Calculated properties

* triclinic ordered Hf$_{0.5}$Ti$_{0.5}$O$_2$ (space group P$\bar{1}$, no. 2): r²SCAN density 7.40 g/cm³, decomposition energy ΔE$_d$ (compound minus competing phases) 16 meV atom⁻¹, cohesion energy 7.28 eV/atom [measured: Hf0.5Ti0.5O2 (Pbcn): density = 7.21 g/cm³]
* BaGa2As2 (space group P2/m): r²SCAN total magnetic moment per atom 0.00 μB/atom